Within r2SCAN+rVV10, rhombohedral Rb4NaCe3Te8 (#166) is found to have a nearest-neighbour bond length d(Ce–Te) of 3.11 angstrom, a nearest-neighbour bond length d(Na–Te) of 3.24 angstrom and a nearest-neighbour bond length d(Rb–Te) of 3.58 angstrom.